Calculated properties

When the Ru-Ru pair (Ru on Cu's site) in Cu (Fm-3m) (108-site supercell, 2.42 Å apart, on lattice sites 2.53 Å apart, sharing 4 host neighbours) is calculated with PBEsol on rescaled r²SCAN geometries (remark: the same calculation in r2SCAN missed its lab check on indium's pairs in Cu and Ag; the interaction reaches far, so further shells and periodic images may matter), the binding energy (positive if they attract) is 0.318 eV.